Computed values

According to DFT-LDA, PoCl$_{2}$ [P4/mmm] (starting symmetry: Pmmm) has an E$_{f}$ of -0.44 eV per atom.
At the vdW-DF-C09 level, RbKSe$_{5}$ [Cm] shows an E$_{f}$ of -0.69 eV per atom.